{"compound": "TiVW4N6", "space_group": "Pm", "method": "HSEsol", "DOS within ~0.4 eV of EF [states/eV per atom]": 0.344}
{"compound": "SnSi5C3Ge3", "space_group": "Pmm2", "system": "neutral Sn-on-Si antisite (site 4 of 5), 48-atom cell", "method": "r2SCAN", "DOS within ~0.4 eV of EF [states/eV per atom]": 0.081}
{"compound": "La2RhPdGe4(110) surface", "space_group": "Amm2", "system": "4.6 Å film", "method": "r2SCAN", "mean distance to the closest neighbouring atom [angstrom]": 2.579, "slab thickness between the outermost nuclei [angstrom]": 3.045, "minimum interatomic distance [angstrom]": 2.374}
{"compound": "In2GaAs2Sb", "space_group": "I-4m2", "method": "PBEsol", "E_f [eV/atom]": -0.14}
{"compound": "MnCl4", "space_group": "C2/c", "system": "neutral interstitial chlorine, 30-atom cell, Mn-rich", "method": "HSE06", "remark": "doubtful: it includes the strain energy of another functional's geometry", "formation energy E_f [eV]": 1.71}
{"compound": "YbPtSb", "space_group": "F-43m", "system": "(110) surface, 11.5 Å film", "method": "SOGGA", "work function [eV]": 3.63}
{"compound": "Mg2CuAl", "space_group": "P63/mmc", "method": "HSE06", "remark": "doubtful: it includes the strain energy of another functional's geometry", "E_f [eV/atom]": -0.08}
{"compound": "Co3Zn", "space_group": "R-3m", "method": "PBEsol+DMFT", "maximum long-time d-shell magnetic moment in the paramagnetic phase [μB]": 0.677, "largest instantaneous d-shell magnetic moment [μB]": 1.573, "m*/m_band": 2.096}
{"compound": "Si4C", "space_group": "Imm2", "system": "neutral copper interstitial defect, 30-atom cell, C-rich", "method": "LDA", "remark": "doubtful: it includes the strain energy of another functional's geometry", "formation energy E_f [eV]": 1.28}
{"compound": "Rb2TeO2F4", "system": "(110)-oriented film, about 10 Å thick ({10-10} on the underlying hexagonal axes), with Cs for the outermost Rb", "method": "TASK", "ionization potential [eV]": 5.57}
{"compound": "CsCuBr3", "space_group": "C222_1", "system": "neutral cesium monovacancy (18-fold site), 40-atom cell", "method": "r2SCAN", "average nearest-neighbor outward relaxation at the defect site [angstrom]": 0.010, "maximum displacement of a host atom from its unrelaxed position [angstrom]": 0.081}
{"compound": "CuSO4", "system": "sheet", "method": "PBEsol", "ionization potential [eV]": 7.07}
{"compound": "PBr5(010) surface", "space_group": "Pbcm", "system": "8.8 Å film", "method": "PBEsol+D3", "ionization potential [eV]": 6.25}
{"compound": "MgPd3In3", "space_group": "R-3m", "system": "Ga substituting for In, 1 in 12", "method": "HSE06", "remark": "doubtful: it includes the strain energy of another functional's geometry", "ΔE_sub [eV]": 0.07}
{"compound": "TiNiCu2(100) surface", "space_group": "P4/nmm", "system": "9.2 Å film", "method": "r2SCAN", "DOS within ~0.2 eV of EF [states/eV per atom]": 0.641}
{"compound": "SrMn2Sb2", "space_group": "P-3m1", "method": "PBEsol+DMFT", "maximum long-time d-shell magnetic moment in the paramagnetic phase [μB]": 4.743, "largest instantaneous d-shell magnetic moment [μB]": 4.771}
{"compound": "Ni3Ga2Al(11-20) surface", "space_group": "P-3m1", "system": "8.1 Å film", "method": "MVS", "DOS within ~0.2 eV of EF [states/eV per atom]": 0.510}
{"compound": "monoclinic BaBiO3", "space_group": "C2/m", "method": "HSE06", "cell parameter a [angstrom]": 10.61, "cell length b [angstrom]": 6.138, "unit-cell parameter c [angstrom]": 6.185, "volumetric mass density [g/cm3]": 7.968, "mean distance to the closest neighbouring atom [angstrom]": 2.246, "β angle of the conventional unit cell [°]": 125.3, "measured": "a = 4.354 Å (perovskite, pseudo-cubic cell parameter of monoclinic crystal, powder x-ray diffraction, on the paper's own axes); BaBiO3 (orthorhombic): density 7.88 g/cm³"}
{"compound": "RuInO4", "system": "(001)-oriented film, about 8 Å thick (on the ordered crystal's own axes), with S for the outermost O", "method": "r2SCAN", "work function [eV]": 5.96}
{"compound": "La6RhCo", "space_group": "R-3", "system": "substitutional nickel on the rhodium site, 1 in 4", "method": "HSE06", "DOS within ~0.4 eV of EF [states/eV per atom]": 0.908}
{"compound": "TiVO4", "space_group": "Pca21", "system": "Al substituting for V, 1 in 8", "method": "HSE06", "average distance from the dopant site to its 6 nearest neighbors [angstrom]": 1.906}
{"compound": "IrGa2O6(100) surface", "space_group": "Pnnm", "system": "9.0 Å film", "method": "HSE06", "theoretical band gap [eV]": 0.00}
{"compound": "Sr6SiGeN6", "space_group": "R3", "method": "HSE06", "theoretical band gap [eV]": 0.76}
{"compound": "D019 MoCo3", "system": "substitutional iron on the molybdenum site, 1 in 6", "method": "PBEsol", "DOS within ~0.4 eV of EF [states/eV per atom]": 1.039, "near-EF spin polarization [%]": 6.75, "net magnetic moment of the simulation cell (spin only) [μB]": 10.27, "max. atomic spin moment ms [μB]": 2.591}
{"compound": "anticotunnite Mg2Si", "system": "substitutional tin on the silicon site, 1 in 16", "method": "HSE06", "ΔE_sub [eV]": -0.05}
{"compound": "titanite-type CaGe2O5", "space_group": "C2/c", "system": "substitutional cadmium on the calcium site, 16.7% Cd", "method": "HSE06", "theoretical largest eigenvalue gap in the neighborhood of the Fermi level [eV]": 4.386, "theoretical energy separation between the highest filled and lowest empty states [eV]": 4.386}
{"compound": "Co2PtCu5", "space_group": "Cmmm", "system": "neutral C interstitial, 32-atom cell", "method": "PBEsol", "DOS within ~0.4 eV of EF [states/eV per atom]": 0.862, "near-EF spin polarization [%]": -55.79, "net magnetic moment of the simulation cell (spin only) [μB]": 10.93, "max. atomic spin moment ms [μB]": 1.619}
{"compound": "AlInV2O8", "space_group": "C2/m", "method": "PBEsol", "remark": "doubtful", "effective mass of electrons [m_e]": 4.30}
{"compound": "SnAt2", "space_group": "P6_3mc", "system": "two-dimensional structure, 1 layer", "method": "N12-SX", "effective mass of electrons [m_e]": 0.19}
{"compound": "Ni2ZnAl2(0001) surface", "space_group": "P-3m1", "system": "14.6 Å film", "method": "r2SCAN", "γ_surf [J m-2]": 1.80}
{"compound": "W8Mo", "space_group": "I4/mmm", "method": "rev-vdW-DF2", "DOS within ~0.4 eV of EF [states/eV per atom]": 0.522}
{"compound": "B4Si4Ge4AsP3", "space_group": "P-4", "method": "PET-OMat-S (machine-learned potential)", "transverse sound velocity vt of the polycrystalline aggregate [km/s]": 4.530, "θD from the mean sound velocity [K]": 584.6}